Within HSE06, a Si atom occupying a Ga lattice site in AlGaSb2 (P-4m2, No. 115) (an ordered alloy) (remark: this method missed its lab check) is found to have a highest stable charge q of 1 e and a minimum stable charge q_min of 0.00 e.

H at an interstitial site in CdMg3Te4 (P-43m, No. 215) (an ordered alloy) was studied in r²SCAN+rVV10 with HSE06 band edges (remark: a lower state may be missing), where its highest stable charge q equals 1 e and its minimum stable charge q_min equals -1 e.

Within HSE06, a Pt atom occupying a Sr lattice site in orthorhombic Ta2Bi2SrO9 (Cmc21, No. 36) (remark: a further charge may be stable) is found to have a highest stable charge q of 2 e and a minimum stable charge q_min of -2 e.

Bi on Ta's site in Ta3N5 (Cmcm) (on the 4c site with 6 N neighbours at a mean 2.08 Å) was studied in DD-RSH-CAM, where its highest stable charge q equals 4 e and its minimum stable charge q_min equals -2 e.

A P atom occupying a Mg lattice site in Zn3MgSe4 (P-43m, No. 215) (an ordered alloy) was studied in DD-RSH-CAM (remark: a further charge may be stable), where its highest stable charge q equals 3 e.

A K atom occupying a Zn lattice site in cubic ZnTe was studied in HSE06 (remark: not checked against measurements), where its highest stable charge q equals 1 e and its minimum stable charge q_min equals -1 e.

Within DD-RSH-CAM, Pt at an interstitial site in wurtzite ZnO (P63mc, No. 186) (remark: a further charge may be stable; a lower state may be missing; this method missed its lab check) is found to have a highest stable charge q of 4 e and a minimum stable charge q_min of 0.00 e.

A W atom occupying a Zn lattice site in zinc-blende ZnS was studied in r²SCAN with HSE06 band edges (remark: a further charge may be stable; a charge may not be stable), where its highest stable charge q equals 3 e.